First-principles data

Q: What does HSE03 give for the (010) facet of NiCo [Pnma] (7.9 Å film) (remark: doubtful: it includes the strain energy of another functional's geometry)?
A: The surface formation energy is 1.53 J/m².

Task: estimate the DFT-r2SCAN result for the (010) facet of Al5NiRh6 [Cmmm] (18.8 Å film) (remark: doubtful: it includes the strain energy of another functional's geometry).
Answer: surface formation energy 2.15 J/m²

Q: What does HSE12 give for zirconium substituting for hafnium in hafnium digermanide [P3_212] (1 in 9)?
A: The D(E) averaged from about 0.4 eV below to about 0.4 eV above EF is 0.276 states/eV per atom.

Task: estimate the r2SCAN+rVV10 result for the (100) facet of CoLaGe3 [I4mm] (6.5 Å film).
Answer: D(E) averaged from about 0.2 eV below to about 0.2 eV above EF 0.471 states/eV per atom

Q: What does r2SCAN+D4+SOC give for the (010) facet of BiCaO2Cl [P2_1/m] (4.1 Å film)?
A: The VBM depth below vacuum is 6.42 eV.

Task: estimate the DFT-r2SCAN result for La5As4Bi [R-3m].
Answer: D(E) averaged from about 0.2 eV below to about 0.2 eV above EF 0.125 states/eV per atom

Q: What does PET-OMat-S (machine-learned potential) give for a neutral copper-on-molybdenum antisite in CuMo2Ti3 [P4/mmm] (24-atom cell, from the pure elements)?
A: The formation energy E_f is -0.15 eV.

Q: What does r2SCAN+rVV10+SOC give for Rh substituting for Si (next to 6 Co and 3 Ti) in TiCoSi [P31m] (1 in 9)?
A: The D(E) averaged from about 0.4 eV below to about 0.4 eV above EF is 0.653 states/eV per atom.

Experimentally, BaTiO3 (P4mm) has a band gap of 3.3 eV (n-type).
Q: What does DFT-r2SCAN give for rhombohedral barium titanate?
A: The calculated largest eigenvalue gap in the neighborhood of the Fermi level is 2.866 eV and the calculated HOMO-LUMO gap is 2.866 eV.

Task: estimate the HSE06+D3 result for InSbSTe2 [Pm].
Answer: calculated Eg (direct) 0.866 eV

Q: What does r2SCAN+rVV10 give for the (11-20) surface of Co2AgAl [P3m1] (6.7 Å film)?
A: The D(E) averaged from about 0.2 eV below to about 0.2 eV above EF is 0.517 states/eV per atom, the spin polarisation of the electronic states near the Fermi level is -45.50 % and the max. atomic spin moment ms is 2.147 Bohr magnetons.

Task: estimate the DFT-r2SCAN result for the (10-11) facet of Zr5C4 [R-3m] (5.7 Å film).
Answer: D(E) averaged from about 0.2 eV below to about 0.2 eV above EF 0.649 states/eV per atom

Task: estimate the MS-PBEl result for the (10-10) facet of InRh2Ba [R-3m] (8.0 Å film).
Answer: WF 3.18 eV

Task: estimate the DFT-HSE06 result for a neutral phosphorus-on-aluminum antisite (site 2 of 3) in Al3In3PAs5 [R3] (24-atom cell, from the pure elements) (remark: doubtful: it includes the strain energy of another functional's geometry).
Answer: formation energy E_f 3.03 eV

Task: estimate the r2SCAN+SOC result for germanium substituting for aluminum in Al4Pt4Sr3 [I-42m] (1 in 12).
Answer: D(E) averaged from about 0.4 eV below to about 0.4 eV above EF 0.396 states/eV per atom

Task: estimate the DFT-PBEsol result for Ni5Ag4 [C2/m].
Answer: D(E) averaged from about 0.4 eV below to about 0.4 eV above EF 1.212 states/eV per atom, spin polarisation of the electronic states near the Fermi level -44.05 % and max. atomic spin moment ms 0.495 Bohr magnetons